Within DFT (PBEsol), YPdZnGe$_2$ in #119 (at the lattice parameters of YPdZnSi$_2$) is found to have a ρ$_0$ × λ (∥ c) of 22.99 10⁻¹⁶ Ω m².

CaNiGe in P4/nmm was studied in DFT (PBEsol), where its ρ$_0$ × λ (∥ c) equals 25.73 10⁻¹⁶ Ω m².

TiCo$_2$ZnGe$_2$ in #164 (at the lattice parameters of ScCo$_2$ZnGe$_2$) was studied in DFT (PBEsol), where its ρ$_0$ × λ (∥ c) equals 12.15 10⁻¹⁶ Ω m².

Within r2SCAN meta-GGA, CuIn in #191 is found to have a ρ$_0$ × λ (∥ c) of 10.54 10⁻¹⁶ Ω m².

Within r2SCAN meta-GGA, HfNbWC$_2$ in #160 is found to have a ρ$_0$ × λ (∥ c) of 15.70 10⁻¹⁶ Ω m².

Cd$_3$Sb$_2$ in #164 (at the lattice parameters of In$_3$Sb$_2$) was studied in r2SCAN meta-GGA, where its ρ$_0$ × λ (∥ c) equals 35.73 10⁻¹⁶ Ω m².

Within TM, MgScIrPt in #99 is found to have a ρ$_0$ × λ (∥ c) of 19.38 10⁻¹⁶ Ω m².

PtRh in #123 was studied in DFT (PBEsol), where its ρ$_0$ × λ (∥ c) equals 3.114 10⁻¹⁶ Ω m².

Within DFT (PBEsol), ScHf2Ir3 in P4/mmm is found to have a ρ$_0$ × λ (∥ c) of 7.268 10⁻¹⁶ Ω m².

BaZnGa2Mg in I-4m2 (on the lattice of BaZnGa2Al) was studied in r2SCAN meta-GGA, where its ρ$_0$ × λ (∥ c) equals 14.16 10⁻¹⁶ Ω m².

Within r2SCAN meta-GGA, CoPtSi4 in P4/mmm is found to have a ρ$_0$ × λ (∥ c) of 18.92 10⁻¹⁶ Ω m².

Within r2SCAN meta-GGA, Cd$_2$Zn$_3$Al in #166 (at the lattice parameters of Mg$_2$Zn$_3$Al) is found to have a ρ$_0$ × λ (∥ c) of 8.179 10⁻¹⁶ Ω m².

RuPdO$_2$ in #166 was studied in r2SCAN meta-GGA (remark: doubtful: two programs disagree under PBEsol), where its ρ$_0$ × λ (∥ c) equals 86.58 10⁻¹⁶ Ω m².

LaCuSb in P63mc (on the lattice of LaPtSb) was studied in DFT (PBEsol), where its ρ$_0$ × λ (∥ c) equals 13.10 10⁻¹⁶ Ω m².

Mg$_3$AuZn$_2$ in #123 was studied in r2SCAN meta-GGA, where its ρ$_0$ × λ (∥ c) equals 10.33 10⁻¹⁶ Ω m².

Within r2SCAN meta-GGA, Ti$_4$Ag in #139 is found to have a ρ$_0$ × λ (∥ c) of 10.40 10⁻¹⁶ Ω m².